Computed values

According to r2SCAN, the scandium–silicon complex (Sc_Si–Si_C) in 4H-SiC (P63mc, No. 186) (4H structure, net charge +3, Cs-symmetric geometry) has a mean distance from Si to 3 C neighbours (for the defect's Si) of 1.862 Å and a net spin moment of 0 μB.